Computed values

MgPtSi (Pnma)
functional: DFT (r2SCAN)
mean onsite force constant of the magnesium atoms: 70 N/m
mean onsite force constant of the platinum atoms: 130 N/m
mean onsite force constant of the silicon atoms: 165 N/m

MnP-type NiGe
functional: DFT (r2SCAN)
mean onsite force constant of the nickel atoms: 138 N/m
mean onsite force constant of the germanium atoms: 153 N/m

Mg2MnSbO6 (P1)
functional: r2SCAN+U
mean onsite force constant of the magnesium atoms: 175 N/m
mean onsite force constant of the manganese atoms: 296 N/m
mean onsite force constant of the antimony atoms: 579 N/m
mean onsite force constant of the oxygen atoms: 222 N/m

K3CeY2Se6 (C2/m)
functional: r2SCAN+rVV10
mean onsite force constant of the potassium atoms: 37 N/m
mean onsite force constant of the cerium atoms: 125 N/m
mean onsite force constant of the yttrium atoms: 115 N/m
mean onsite force constant of the selenium atoms: 84 N/m

beta-LaSc3(BO3)4 (R32)
functional: DFT (r2SCAN)
mean onsite force constant of the lanthanum atoms: 173 N/m
mean onsite force constant of the scandium atoms: 261 N/m
mean onsite force constant of the boron atoms: 611 N/m
mean onsite force constant of the oxygen atoms: 322 N/m

Mn3WO6 (R-3)
functional: r2SCAN+U
mean onsite force constant of the manganese atoms: 134 N/m
mean onsite force constant of the tungsten atoms: 553 N/m
mean onsite force constant of the oxygen atoms: 196 N/m

V3Sb2 (C2/m)
functional: DFT (r2SCAN)
mean onsite force constant of the vanadium atoms: 138 N/m
mean onsite force constant of the antimony atoms: 143 N/m

NaHoP2O7 (P2_1/c)
functional: DFT (r2SCAN)
mean onsite force constant of the sodium atoms: 39 N/m
mean onsite force constant of the holmium atoms: 260 N/m
mean onsite force constant of the phosphorus atoms: 1038 N/m
mean onsite force constant of the oxygen atoms: 361 N/m

Ca2Bi (I4/mmm)
functional: r2SCAN+rVV10
mean onsite force constant of the calcium atoms: 56 N/m
mean onsite force constant of the bismuth atoms: 64 N/m

L21 ScAu2Al
functional: DFT (r2SCAN)
mean onsite force constant of the scandium atoms: 127 N/m
mean onsite force constant of the gold atoms: 50 N/m
mean onsite force constant of the aluminum atoms: 65 N/m

Cu2CdGeTe2Se2 (Fmm2)
functional: r2SCAN+rVV10
mean onsite force constant of the copper atoms: 67 N/m
mean onsite force constant of the cadmium atoms: 78 N/m
mean onsite force constant of the germanium atoms: 168 N/m
mean onsite force constant of the tellurium atoms: 134 N/m
mean onsite force constant of the selenium atoms: 121 N/m

Li4TaNb3O12 (R3)
functional: DFT (r2SCAN)
mean onsite force constant of the lithium atoms: 48 N/m
mean onsite force constant of the tantalum atoms: 538 N/m
mean onsite force constant of the niobium atoms: 503 N/m
mean onsite force constant of the oxygen atoms: 220 N/m

RhIn3 (P42/mnm)
functional: DFT (r2SCAN)
mean onsite force constant of the rhodium atoms: 163 N/m
mean onsite force constant of the indium atoms: 93 N/m

SrCaW2O8 (I-4m2)
functional: DFT (r2SCAN)
mean onsite force constant of the strontium atoms: 138 N/m
mean onsite force constant of the calcium atoms: 83 N/m
mean onsite force constant of the tungsten atoms: 1084 N/m
mean onsite force constant of the oxygen atoms: 275 N/m

K3Rh(C2O4)2Cl2·4H2O (C2/m)
functional: DFT (r2SCAN)
mean onsite force constant of the potassium atoms: 37 N/m
mean onsite force constant of the rhodium atoms: 497 N/m
mean onsite force constant of the hydrogen atoms: 283 N/m
mean onsite force constant of the carbon atoms: 854 N/m
mean onsite force constant of the oxygen atoms: 476 N/m
mean onsite force constant of the chlorine atoms: 77 N/m

Ca3AlN3 (Cmce)
functional: DFT (r2SCAN)
mean onsite force constant of the calcium atoms: 127 N/m
mean onsite force constant of the aluminum atoms: 331 N/m
mean onsite force constant of the nitrogen atoms: 170 N/m

GaZrMoO6 (P42nm)
functional: r2SCAN+U
mean onsite force constant of the gallium atoms: 227 N/m
mean onsite force constant of the zirconium atoms: 311 N/m
mean onsite force constant of the molybdenum atoms: 474 N/m
mean onsite force constant of the oxygen atoms: 215 N/m

La3Ga5SiO14 (P3)
functional: DFT (r2SCAN)
mean onsite force constant of the lanthanum atoms: 183 N/m
mean onsite force constant of the gallium atoms: 339 N/m
mean onsite force constant of the silicon atoms: 731 N/m
mean onsite force constant of the oxygen atoms: 236 N/m

ZrAs2O7 (C2/c)
functional: DFT (r2SCAN)
mean onsite force constant of the zirconium atoms: 363 N/m
mean onsite force constant of the arsenic atoms: 793 N/m
mean onsite force constant of the oxygen atoms: 286 N/m

orthorhombic NdMnO3
functional: r2SCAN+U
mean onsite force constant of the neodymium atoms: 204 N/m
mean onsite force constant of the manganese atoms: 318 N/m
mean onsite force constant of the oxygen atoms: 163 N/m

Cs3Ta(O2)4 (I-42m)
functional: DFT (r2SCAN)
mean onsite force constant of the cesium atoms: 37 N/m
mean onsite force constant of the tantalum atoms: 710 N/m
mean onsite force constant of the oxygen atoms: 217 N/m

orthorhombic antiperovskite Ca3SiO (Pnma)
functional: DFT (r2SCAN)
mean onsite force constant of the calcium atoms: 96 N/m
mean onsite force constant of the silicon atoms: 67 N/m
mean onsite force constant of the oxygen atoms: 122 N/m

Ba2LaWO6 (C2/m)
functional: r2SCAN+U
mean onsite force constant of the barium atoms: 85 N/m
mean onsite force constant of the lanthanum atoms: 218 N/m
mean onsite force constant of the tungsten atoms: 487 N/m
mean onsite force constant of the oxygen atoms: 149 N/m

ZnC4N2S4O8F12 (P2_1/c)
functional: r2SCAN+rVV10
mean onsite force constant of the zinc atoms: 141 N/m
mean onsite force constant of the carbon atoms: 772 N/m
mean onsite force constant of the nitrogen atoms: 460 N/m
mean onsite force constant of the sulfur atoms: 1139 N/m
mean onsite force constant of the oxygen atoms: 387 N/m
mean onsite force constant of the fluorine atoms: 289 N/m

MgMo2O5 (Cmcm)
functional: r2SCAN+U
mean onsite force constant of the magnesium atoms: 147 N/m
mean onsite force constant of the molybdenum atoms: 469 N/m
mean onsite force constant of the oxygen atoms: 220 N/m

YAgHfS4 (Imma)
functional: DFT (r2SCAN)
mean onsite force constant of the silver atoms: 44 N/m
mean onsite force constant of the yttrium atoms: 143 N/m
mean onsite force constant of the hafnium atoms: 166 N/m
mean onsite force constant of the sulfur atoms: 124 N/m

MnAs2O4 (P4_2/mbc)
functional: r2SCAN+U
mean onsite force constant of the manganese atoms: 153 N/m
mean onsite force constant of the arsenic atoms: 351 N/m
mean onsite force constant of the oxygen atoms: 198 N/m

Rb2AgBr3 (Pnma)
functional: r2SCAN+rVV10
mean onsite force constant of the rubidium atoms: 30 N/m
mean onsite force constant of the silver atoms: 42 N/m
mean onsite force constant of the bromine atoms: 43 N/m

Ca4RuO6 (R-3c)
functional: DFT (r2SCAN)
mean onsite force constant of the calcium atoms: 133 N/m
mean onsite force constant of the ruthenium atoms: 545 N/m
mean onsite force constant of the oxygen atoms: 160 N/m

K2Zn(SeO3)2 (R-3m)
functional: DFT (r2SCAN)
mean onsite force constant of the potassium atoms: 41 N/m
mean onsite force constant of the zinc atoms: 110 N/m
mean onsite force constant of the selenium atoms: 586 N/m
mean onsite force constant of the oxygen atoms: 214 N/m

Ba2MgP2 (Ibam)
functional: r2SCAN+rVV10
mean onsite force constant of the barium atoms: 60 N/m
mean onsite force constant of the magnesium atoms: 100 N/m
mean onsite force constant of the phosphorus atoms: 83 N/m

MgInSb (Pnma)
functional: r2SCAN+rVV10
mean onsite force constant of the magnesium atoms: 57 N/m
mean onsite force constant of the indium atoms: 36 N/m
mean onsite force constant of the antimony atoms: 82 N/m